Within PBEsol, a (210)-oriented Nb5As4 surface in I4/m, #87 is found to have a work function of 3.99 eV.

Within r²SCAN+rVV10, Sn2SiO6 in P2_1, #4 is found to have a density of 5.66 g/cm³, an energy above competing phases of 52 meV/atom and a cohesive energy of 5.47 eV/atom.

Within r2SCAN, A15 Ta3Sn is found to have a shear modulus of 38 GPa and a Young's modulus of 106 GPa.

Within r2SCAN, BaTi2Se5 in P-3m1, #164 is found to have a computed band gap of 0.00 eV.

Within r2SCAN, strontium scandate in Pnma, #62 is found to have a net magnetic moment of 0.00 μB/atom.

ScAgC in P4/mmm was studied in r2SCAN, where its net magnetic moment equals 0.00 μB/atom.

Within r2SCAN, CsK4BaMg8Ga8(NO)F48·2H2O in P1, #1 is found to have a volume of 13.8 Å³/atom.

Within HSE06+D3, Y2FeS5 in P21/c is found to have a formation energy of -1.74 eV/atom.